* dry ice (CO2), under 8 GPa: HSE06+D3 (remark: doubtful) harmonic mean of the directional hole effective masses 2.924 mₑ
* C2Cl3N (Cmc2_1, No. 36), under 3 GPa: HSE06+D3 a-axis lattice constant 6.776 Å, b-axis lattice constant 6.707 Å, c-axis length 9.501 Å, mass density 2.221 g/cc, mean nearest-neighbor separation 1.504 Å, d_avg (Cl site to first-shell neighbours) 1.753 Å
* AgCuZnSnTe4 (C2, No. 5): DFT (PBEsol) volume 29.6 A^3/atom
* CdS (R3m, No. 160), -3% [1-100] uniaxial strain: DFT (LDA) harmonic mean of the directional hole effective masses 0.326 mₑ, strain-induced change in total energy 3.216 meV/atom, tension-positive uniaxial stress -1.396 GPa [experimental value: unstrained CdS (phase not stated): hole mass 0.8 m_e (weighted average)]
* Mg2Zn3SSe4 (R3m, No. 160), -1.5% isotropic strain within the (10-10) plane: PET-MAD-S 1.6 (machine-learned potential) strain-induced change in total energy 3.316 meV/atom, ⟨σ∥⟩ (tension positive) -1.546 GPa
* TiTa2Mo5 (I4/mmm, No. 139): PET-MAD-S 1.6 (machine-learned potential) volume 16.3 A^3/atom
* Bi2AsSeCl (I-4m2, No. 119), under 0.5 GPa: DFT (r2SCAN) a-axis lattice constant 4.582 Å, c-axis length 13.18 Å, mass density 7.288 g/cc, mean nearest-neighbor separation 2.993 Å, shortest Se–neighbor distance in the first coordination shell 3.625 Å, longest Se bond length in the first coordination shell 4.013 Å
* HfFeAl5 (P4/mmm, No. 123): PBEsol+DMFT maximum PM-phase persistent d-shell moment 0.197 Bohr magnetons, instantaneous d-shell moment (maximum over sites) 1.636 Bohr magnetons, quasiparticle mass enhancement 1.181
* SrP (C2/m): WC formation energy -0.97 eV per atom
* Nb3Pd (Pm-3n, No. 223): DFT (PBEsol) frequency of the lowest Γ-point optical mode (negative values denote imaginary frequencies) 82.64 cm⁻¹
* Ta2Sn (I4/mmm, No. 139): DFT (PBEsol) volume 18.6 A^3/atom
* Nb6MoPd (I4/mmm, No. 139), -1.5% biaxial strain in (110), no Poisson relaxation: DFT (r2SCAN) density of states N(E) averaged over approximately EF ± 0.2 eV 0.727 states/eV per atom, strain-induced change in total energy 11.64 meV/atom, ⟨σ∥⟩ (tension positive) -6.891 GPa